Calculated properties

Compound	Case	Functional	Remark	Result
a shorted capacitor of tetragonal (P4mm) BaTiO3 (001) on SrO-ended SrRuO3(001) and under Ag(001)	17 cation planes thick, ending in TiO2, cubic perovskite SrRuO3 and fcc Ag strained to fit the film, abrupt single-domain model, polarized away from the top interface, reached by spontaneous reversal from the opposite polarity, planes counted from the interface that the polarization points away from	r²SCAN+rVV10	not checked against measurements	g(EF) for cation layer 13 0.0010 per eV per cation; g(EF) for cation layer 14 3.9e-05 per eV per cation; g(EF) for cation layer 15 0.0056 per eV per cation; g(EF) for cation layer 16 0.0013 per eV per cation; g(EF) for cation layer 17 0.081 per eV per cation
tetragonal P4mm PbZr0.5Ti0.5O3(001) slab between two VN(001) contacts held at the same potential	17 cation planes thick, ending in (Zr,Ti)O2, ordered alloy, rock-salt VN strained to fit the film, abrupt single-domain model, planes counted from the interface that the polarization points away from	r²SCAN+rVV10	not checked against measurements	g(EF) for cation layer 13 0.19 per eV per cation; g(EF) for cation layer 14 0.016 per eV per cation; g(EF) for cation layer 15 0.46 per eV per cation; g(EF) for cation layer 16 0.017 per eV per cation; g(EF) for cation layer 17 0.19 per eV per cation
a shorted capacitor of tetragonal (P4mm) KNbO3 (001) between V(001) electrodes	16 cation planes thick, ending in NbO2 below and KO above, bcc V strained to fit the film, abrupt single-domain model, polarized away from the top interface, planes counted from the interface that the polarization points away from	r²SCAN+rVV10	not checked against measurements; the electrode is strained by up to 5.8%	g(EF) for cation layer 13 0.0018 per eV per cation; g(EF) for cation layer 14 0.089 per eV per cation; g(EF) for cation layer 15 0.0026 per eV per cation; g(EF) for cation layer 16 0.20 per eV per cation